First-principles data

Formula	Symmetry	Case	Functional	Result
Ba2Ge	P-62m	-	r²SCAN	net moment 0.00 μB/atom
PaLuRa2O6	Fm-3m, No. 225	-	PBE0	electronic permittivity 3.94; lowest optical vibration at Γ -82 cm⁻¹; highest vibration at Γ, with the longitudinal shift 774 cm⁻¹
Mg2CdSb6	I4122	-	HSE06	theoretical band gap 0.63 eV
CoTb2GeO6	P21/c, No. 14	temperature: 300	Boltzmann equation in r2SCAN+rVV10	mean width of the phonons, as a share of their frequency, at 300 K by the Boltzmann equation in r2SCAN 2.13 %; share of the lattice thermal conductivity that is tunnelling between modes at 300 K by the Boltzmann equation in r2SCAN 6.47 %
MoN2H2	P63/mmc	-	r2SCAN+rVV10	bulk modulus 93 GPa
Be4ZnS5	I-4, No. 82	-	r²SCAN	volume 15.3 Å³/atom
FeSbTe	P21/c	(11-1) surface	r²SCAN	surface energy 0.73 J/m2
HgNbHf2B4	P-6m2, No. 187	-	r²SCAN	volume 12.4 Å³/atom